Calculated properties

Compound & Space group & Functional & D$_{calc}$ [g cm⁻³] & Energy relative to competing phases [meV/atom] & Cohesive energy per atom [eV/atom] \\
\hline
SrBi$_{2}$O$_{6}$ & P6$_{3}$/mcm, hexagonal & r2SCAN & 6.85 & 31 & 4.08 \\